First-principles data

Cu2 Li2 O3 (Pnnm) was studied in DFT (r2SCAN), where its computed band-gap energy equals 0.6 eV.
Within r2SCAN+rVV10, Zn2OSe (Pna21) is found to have a computed band-gap energy of 1.6 eV.
Within DFT (r2SCAN), PdPt2Au (C2/m) is found to have a computed band-gap energy of 0.0 eV.
Within hybrid DFT (HSE06), CrS (C2/c) is found to have a computed band-gap energy of 1.7 eV.
Within hybrid DFT (HSE06), P1 S1 Si3 (C2/m) is found to have a computed band-gap energy of 1.3 eV.
Within r2SCANh, Be1 Cu3 O4 (P42/mmc) is found to have a computed band-gap energy of 1.7 eV.
Within hybrid DFT (HSE06), Au3 Bi2 K3 (R-3m) is found to have a computed band-gap energy of 1.2 eV.
Mg2MnWN4 (Pmn21) was studied in hybrid DFT (HSE06), where its computed band-gap energy equals 3.9 eV.
La2 O7 Sr1 W1 (P21/c) was studied in hybrid DFT (HSE06), where its computed band-gap energy equals 4.6 eV.
Within DFT (r2SCAN), Li1 Lu2 O6 Ta1 (Pmn21) is found to have a computed band-gap energy of 4.6 eV.
Within r2SCAN+rVV10, Fe2Ga2Te5 (Pmmn) is found to have a computed band-gap energy of 0.0 eV.
Within hybrid DFT (HSE06), Cl6 Hg1 Re1 (R3) is found to have a computed band-gap energy of 2.5 eV.
La4 P1 Zn5 (P21/m) was studied in DFT (r2SCAN), where its computed band-gap energy equals 0.0 eV.
Ga1 O6 Ru1 Sr2 (I4/m) was studied in hybrid DFT (HSE06), where its computed band-gap energy equals 2.3 eV.
KCaZnTa2N5 (Cc) was studied in hybrid DFT (HSE06), where its computed band-gap energy equals 3.6 eV.
Within DFT (r2SCAN), Ba10 Ni5 O17 (C2/m) is found to have a computed band-gap energy of 0.0 eV.
Within DFT (r2SCAN), Al2 N1 (Pmn21) is found to have a computed band-gap energy of 0.0 eV.
Ba1 Cl8 Cs6 (Fm-3m) was studied in hybrid DFT (HSE06), where its computed band-gap energy equals 6.2 eV.
Within DFT (r2SCAN), Pt1 Se1 (P42/mmc) is found to have a computed band-gap energy of 0.2 eV.
Within r2SCAN+U, O6 Si1 V2 (C2/c) is found to have a computed band-gap energy of 3.1 eV.
Ga2 La1 P3 (Amm2) (spin-paired calculation) was studied in r2SCAN+rVV10, where its computed band-gap energy equals 0.0 eV.
Within hybrid DFT (HSE06), Cu1 K1 Te1 (P63/mmc) is found to have a computed band-gap energy of 1.7 eV.
Ba4 Ir2 O12 Ti1 (R-3m) was studied in hybrid DFT (HSE06), where its computed band-gap energy equals 2.3 eV.
Ni1 Ru1 W1 (Ama2) was studied in DFT (r2SCAN), where its computed band-gap energy equals 0.0 eV.
Ca1 Ru1 Sb2 Te6 (P-1) was studied in DFT (r2SCAN), where its computed band-gap energy equals 0.4 eV.
Al2 Cd4 Li5 S12 V1 (Pm) was studied in hybrid DFT (HSE06), where its computed band-gap energy equals 2.0 eV.
Cs2ErInBr2Cl4 (P4/mnc) was studied in hybrid DFT (HSE06) (remark: 4f levels left out), where its computed band-gap energy equals 4.2 eV.
Au1 La1 S1 (Pnma) was studied in r2SCAN+rVV10, where its computed band-gap energy equals 0.9 eV.
CsLiMn2P2 (P4/nmm) was studied in hybrid DFT (HSE06), where its computed band-gap energy equals 1.5 eV.
C1 Mn4 Os1 Tc1 Zn2 (Pmmm) was studied in DFT (r2SCAN), where its computed band-gap energy equals 0.0 eV.
Bi (R-3c) was studied in r2SCAN+rVV10, where its computed band-gap energy equals 0.0 eV. Experimentally, Bi (phase not stated) has a band gap of 0.8 eV (monolayer, planar honeycomb bonded to SiC(0001), topologically nontrivial gap).
Within r2SCAN+rVV10, Sc2SnS4 (C2/m) is found to have a computed band-gap energy of 0.8 eV.